DFT results

formula, case, functional, remark, result
OH-terminated amorphous SiO2 (4.1 OH nm⁻²), "reaction O-H* + Ru(EtCp)2 → O-Ru(EtCp)* + EtCpH (Ru(EtCp)2 = bis(ethylcyclopentadienyl)ruthenium) at a full inhibitor layer of tris(dimethylamino)(methyl)silane (bound by SiMe(NMe2)3 + H* → SiC5H15N2* + C2H7N; 1.4 per nm²), 1.45 nm² supercell, gas pressure 10 Pa", transition-state theory on ωB97M-V//r2SCAN+rVV10, not checked against measurements; one patch of a glass that a learned potential made; the slab has a lower form; with estimated vibrations, "Arrhenius activation energy of the reaction from the adsorbed state (250 °C) 2.70 eV; log10 of the rate constant of the reaction from the adsorbed state in s⁻¹ (250 °C) -15.0; log10 of the reverse rate constant in s⁻¹ (250 °C) 2.9; Arrhenius activation energy of desorption of the gaseous product (250 °C) 1.50 eV; log10 of the rate constant of desorption of the gaseous product in s⁻¹ (250 °C) 3.3; log10 of the forward rate per site in s⁻¹, ignoring the reverse reaction (250 °C) -20.4"
OH-terminated amorphous Al2O3 (7.2 OH nm⁻²), "reaction O-H* + MoCp2H2 → O-MoH2(C5H5)* + CpH (MoCp2H2 = bis(cyclopentadienyl)dihydridomolybdenum) at a full inhibitor layer of acetylacetone (enol) (bound by Hacac + OH* → C5H7O2* + H2O; 3.6 per nm²), 1.11 nm² supercell, gas pressure 10 Pa", transition-state theory on rev-vdW-DF2//r2SCAN+rVV10, "not checked against measurements; from a constrained structure, not a true saddle; one patch of a glass that a learned potential made; the slab has a lower form; with estimated vibrations", Arrhenius activation energy of the reaction from the adsorbed state (250 °C) 4.87 eV; log10 of the rate constant of the reaction from the adsorbed state in s⁻¹ (250 °C) -34.6; log10 of the reaction probability per collision (250 °C) -47.3
bare Mo(110), "reaction Mo(PhEt)2 → C16H19Mo* + H* (by C-H scission; Mo(PhEt)2 = bis(ethylbenzene)molybdenum) at a full inhibitor layer of pyridine (bound by pyridine → C5H4N* + ½ H2; 4.6 per nm²), 1.54 nm² cell, gas at 10 Pa", transition-state theory on optB88-vdW//r2SCAN+rVV10, not checked against measurements; with estimated vibrations, Arrhenius activation energy of the reaction from the adsorbed state (250 °C) 1.76 eV; log10 of the rate constant of the reaction from the adsorbed state in s⁻¹ (250 °C) -4.4; log10 of the reverse rate constant in s⁻¹ (250 °C) 8.0
"Ru (0001), bare", "reaction HfCl4 → HfCl3* + Cl* at a full inhibitor layer of diethyl disulfide (bound by Et2S2 → 2 C2H5S*; 2.5 per nm²), less one molecule per cell,, 1.57 nm² supercell, gas pressure 10 Pa", transition-state theory on r2SCAN+rVV10, "not checked against measurements; from a constrained structure, not a true saddle; the inhibitors move aside, over an unknown barrier; with estimated vibrations", "Arrhenius activation energy of the reaction from the adsorbed state (250 °C) 0.32 eV; log10 of the prefactor of the reaction from the adsorbed state in s⁻¹ (250 °C) 13.1; log10 of the rate constant of the reaction from the adsorbed state in s⁻¹ (250 °C) 10.0; log10 of the reverse rate constant in s⁻¹ (250 °C) 11.1; log10 of the forward rate per site in s⁻¹, ignoring the reverse reaction (250 °C) 4.1"